Calculations on KLuTe2 (R-3m, rhombohedral) with GGA-PBEsol yield a mean electron mass of 0.42 m_e. With HSE, we obtain for TiSn3O8 (C222, orthorhombic) a volume of 13.0 Å³/atom. Calculations on Rb2VMnF6 (Fm-3m, cubic) with r²SCAN yield a volume of 14.8 Å³/atom. With PET-OMat-S (machine-learned potential), we obtain for Nb10CoRh (C2/m) (+1.5% biaxial strain in the (100) plane) a lowest optical phonon at the zone centre (negative if imaginary) of 20.56 cm⁻¹. With WC, we obtain for AgAl3 (Pmmm, orthorhombic) (remark: doubtful) a mean Fermi velocity of 11.52 10⁵ m/s. Calculations on Be2SnSiAs4 (I-4) (+1.6% biaxial strain in the (110) plane) with HSE (remark: without LO-TO splitting) yield a top optical phonon of 536 cm-1. Calculations on Mg3HgO4 (P3m1) with SevenNet-l3i5+D3(BJ) (machine-learned potential) yield a lowest optical phonon at the zone centre (negative if imaginary) of 30.12 cm⁻¹. Calculations on B-Ta2O5 (C2/c, monoclinic) (ε_biax = -0.5% in the (001) plane) with r²SCAN yield a lowest optical phonon at the zone centre (negative if imaginary) of 84.90 cm⁻¹, a mean electronic relative permittivity of 5.128 and a long-wavelength refractive index (mean over directions) of 2.264. As measured, unstrained Ta2O5 (phase not stated) has an electronic permittivity of 4.84 (refractive index squared) and a refractive index of 2.24 (single crystal, at 514.5 nm).